Simulation summary

[r²SCAN] NaLiO [Cmmm] (remark: doubtful: the cell and its end members may not have kept one structure): energy of mixing ΔE_mix (reference states: Li₂O and Na₂O, both in space group P42/mnm) = 34.81 meV atom⁻¹